DFT results

Q: What does transition-state theory on HSE06-D3(BJ)//r2SCAN+rVV10 give for the reaction O-H* + SiH3(NSi2H6) → O-SiH3* + disilazane (first ligand exchange) on α-cristobalite SiO2(101) with 4.9 single silanols per nm² (1.63 nm² cell) (remark: r2SCAN+rVV10 missed its lab check on barriers)?
A: The log10 of the gas-surface reaction rate in s⁻¹ per free site at a reactant gas pressure of 1 Torr and 100 °C is -4.0, the log10 of the gas-surface reaction rate in s⁻¹ per free site at a reactant gas pressure of 1 Torr and 200 °C is -3.2, the log10 of the gas-surface reaction rate in s⁻¹ per free site at a reactant gas pressure of 1 Torr and 300 °C is -2.7, the log10 of the gas-surface reaction rate in s⁻¹ per free site at a reactant gas pressure of 1 Torr and 400 °C is -2.3, the log10(k/s⁻¹) from the adsorbed state at 100 °C is -0.4 and the log10(k/s⁻¹) from the adsorbed state at 200 °C is 2.1.

Task: estimate the r2SCAN+rVV10 result for the reaction HfCp2Cl2 → Hf(C5H5)2Cl* + Cl* (HfCp2Cl2 = dichlorobis(cyclopentadienyl)hafnium) at a full inhibitor layer of (dimethylamino)trimethylsilane (bound by SiMe3(NMe2) → SiC5H14N* + ½ H2; 2.0 per nm²) on clean (110) surface of tungsten (simulation cell cross-section 1.48 nm²) (remark: not checked against measurements; its electronic state is in doubt; the inhibitors move aside, over an unknown barrier).
Answer: ΔE‡ relative to the separated reactants 0.63 eV and Ea from the adsorbed state 1.20 eV

Q: What does harmonic transition-state theory on r2SCAN+rVV10//rev-vdW-DF2 give for the reaction SiFN(CH3)2* → N(CH3)2* + SiF* on Si-terminated IrSi(011) (axes b < a < c) (remark: the same calculation in rev-vdW-DF2 missed its lab check on barriers)?
A: The base-10 logarithm of the forward reaction rate constant in s⁻¹ at 200 °C is 4.7, the base-10 logarithm of the forward reaction rate constant in s⁻¹ at 300 °C is 6.3, the base-10 logarithm of the forward reaction rate constant in s⁻¹ at 400 °C is 7.5 and the log10 of the site-normalized backward rate constant in s⁻¹ at unit coverages, 300 °C is 11.4.

Task: estimate the r2SCAN+rVV10 result for gadolinium-doped AlN, hexagonal BN-like polymorph with planarity enforced, 33.3% cation-site doping (wz (0001) in-plane lattice, ε∥ = -2%, 1 SQS, Al32Gd16N48).
Answer: effective coordination number of aluminum 3.4, average bond length of Al 1.830 Å, effective coordination number of gadolinium 3.9, average bond length of Gd 2.219 Å, effective coordination number of nitrogen 2.7 and average bond length of N 1.856 Å